Calculated properties

Mo2Si3C5 (R3m) by r²SCAN -> lowest zone-centre optic mode frequency (negative when imaginary) 77.95 cm-1
LaPtSiN (P4/nmm) by GGA-PBEsol -> lowest zone-centre optic mode frequency (negative when imaginary) 73.07 cm-1, basal-plane ρ<sub>e</sub>-ph at 300 K 38.22 micro-ohm cm, e-ph resistivity at 300 K (I ∥ c) 22.80 micro-ohm cm, electron-phonon coupling constant λ 0.334, electron mean free path at 300 K 6.893 nm
BaSrZn<sub>3</sub>O<sub>5</sub> (Amm2) by r²SCAN -> lowest zone-centre optic mode frequency (negative when imaginary) -171.2 cm-1
chalcopyrite CuInS2 (I-42d), +3% biaxial strain in the (001) plane by PET-MAD-S 1.6 (machine-learned potential) -> lowest zone-centre optic mode frequency (negative when imaginary) 68.68 cm-1